Simulation summary

With PBEsol, we obtain for Cu4RhTi (F-43m, No. 216) a density of electronic states g(E) within roughly 0.2 eV on either side of the Fermi level of 0.740 states/eV per atom, a GH of 71.47 GPa, a modulus of elasticity (Hill average) of 190.4 GPa, a second-order elastic constant C11 of 302.5 GPa, a second-order elastic constant C12 of 132.9 GPa and a second-order elastic constant C44 of 63.75 GPa.
Calculations on BiNa7O6 (R3, No. 146) with r²SCAN yield a calculated band-gap energy of 1.80 eV.
With rev-vdW-DF2, we obtain for Ag2LuY3 (P4/mmm, No. 123) (remark: doubtful: it includes the strain energy of another functional's geometry) an E_f of -0.22 eV atom⁻¹.
With EAM (force field), we obtain for MoNiTi (Fmmm, No. 69) (remark: without LO-TO splitting) a highest Γ-point phonon frequency of 345 cm^-1.
Calculations on GeMg2N4Si (Pc, No. 7) with r2SCAN+D3(BJ) yield a mean high-frequency relative permittivity of 4.341 and an isotropically averaged refractive index n(λ → ∞) of 2.083.
With HSE06, we obtain for ZnAl5 (P-1) a calculated band-gap energy of 0.00 eV.
Calculations on SrHN (I4mm) with LDA yield a conduction-band effective mass of 0.30 m₀.
With r²SCAN, we obtain for CTaTi (Pmmn, No. 59) (cell parameters taken from ZrTiC) a calculated band-gap energy of 0.00 eV.
With LDA, we obtain for GeRuV (P-6m2, No. 187) a density of electronic states g(E) within roughly 0.2 eV on either side of the Fermi level of 0.727 states/eV per atom and a mean Fermi velocity ⟨vF⟩ of 4.061 10⁵ m/s.
With PET-OMat-S (machine-learned potential), we obtain for hcp iridium (biaxially strained by +3.6% in the (11-20) plane, cell otherwise fixed) (remark: without LO-TO splitting) a highest Γ-point phonon frequency of 157 cm^-1.
With evGW@r2SCAN, we obtain for GeP4SnZn2 (I-4, No. 82) a calculated smallest direct gap of 2.182 eV.
With PET-OMAD-S (machine-learned potential), we obtain for Al3N2Sb (P3m1) (on the lattice of Al3N2As) a wavenumber of the lowest-lying optical phonon at the Brillouin zone centre (negative if imaginary) of -71.40 cm^-1.